Computed values

| Compound | Space group | System | Method | Frequency below which heat is carried in 100 nm grains (50%) [cm-1] | Frequency below which heat is carried in 100 nm grains (90%) [cm-1] |
|---|---|---|---|---|---|
| K4Be3O5 | C2/c | at 300 K | r²SCAN | 289 | 466 |
| YMnTe3 | P21/m | at 300 K | r2SCAN+rVV10 | 45 | 98 |
| K2MnU3O11 | R-3c | at 600 K | r2SCAN+U | 56 | 677 |
| AgInCr4Se8 | F-43m | at 300 K | r²SCAN | 48 | 120 |